{"formula": "Fe5Al3", "sg": "Cmmm", "case": "+1.5% uniaxial strain along [001]", "xc": "hybrid DFT (HSE06)", "remark": "doubtful: the cells may be in different spin or electronic states, so their differences needn't come from the stated change", "magnetization M [μB per atom]": 1.60}
{"formula": "WCrNi6", "sg": "Pmm2", "xc": "DFT (PBEsol)", "DOS within ~0.4 eV of E_F [states/eV per atom]": 0.938, "maximum spin magnetic moment on a single atom [μB]": 1.351}